With PBE+D3(BJ), we obtain for an isolated sheet of TaZrS4 in P2/m, no. 10 (layer count 4) a WF of 5.2 eV. With rev-vdW-DF2, we obtain for an isolated sheet of TiOCl in Pmmn, no. 59 (number of layers: 1) a mean density of states in a window of roughly ±0.2 eV centred on EF of 0.509 states/eV per atom. With PBE, we obtain for Ba2SnPbS4 in P21, no. 4 a V/N of 31 Å³ per atom. Calculations on V substituting for Y in YPtSb in F-43m (12.5% V) with PBE yield a cell parameter a of 6.575 angstrom, a ⟨dNN⟩ (dopant site, 4-fold coordination) of 2.666 angstrom and a volume change per atom of -1.799 %. Calculations on As substituting for S (next to 1 Cd and 3 Zn) in CdZn2S3 in P3m1, no. 156 (8.33% As substitution) with HSE06 (remark: doubtful) yield a net spin magnetic moment per cell of 0.000 μ_B and a largest local spin magnetic moment μ_spin of 0.000 μ_B. With PBE, we obtain for Fe3Pt2Ni3 in P-4m2 a heat of formation of -0.1 eV atom⁻¹. Calculations on a (101)-oriented β-BaZn2As2 surface (7.8 Å slab) with PBEsol yield an electron affinity of 3.9 eV. With HSE06@PBE, we obtain for a slab model of the (110) surface of GaN (~10 Å thick, outermost Ga replaced by In) a calculated E_gap of 1.2 eV. Calculations on a (110)-oriented B2 TaW surface (4.6 Å slab) with r2SCAN yield a WF of 4.7 eV. With PBE, we obtain for a (11-20)-oriented NiAs-type CrSb surface (8.0 Å slab) a WF of 4.6 eV. With PBE, we obtain for TiNbSi2 in Immm, no. 71 a cell parameter a of 3.575 angstrom, a cell length b of 4.540 angstrom, a lattice constant c of 7.537 angstrom, a density of 5.347 g/cc, an average nearest-neighbor distance of 2.585 angstrom and a shortest interatomic distance d_min of 2.573 angstrom. With r2SCAN, we obtain for Zn2Cd2TeSe2S in P2, no. 3 a heat of formation of -0.7 eV atom⁻¹. Calculations on a (010)-oriented Ti2N2O surface in Cmc21, no. 36 (12.1 Å slab) with PBE yield an electron affinity of 2.8 eV. Calculations on a neutral O monovacancy (next to 2 Si) in TiSi2O6 in C222, no. 21 (36 atoms per supercell) with RPBE yield a calculated largest energy gap near the Fermi level of 3.621 eV and a calculated E_LUMO − E_HOMO of 3.621 eV. Calculations on W substituting for Zr (site 2 of 2) in HfZr3N4 in R-3m (1 in 12) with SCAN yield a mean density of states in a window of roughly ±0.4 eV centred on EF of 0.303 states/eV per atom. Calculations on a (11-20)-oriented In2GaAlN4 surface in P3m1, no. 156 (8.4 Å slab) with PBE yield an average nearest-neighbor distance of 1.980 angstrom, a geometric slab thickness excluding atomic radii of 7.372 angstrom and a shortest interatomic distance d_min of 1.815 angstrom.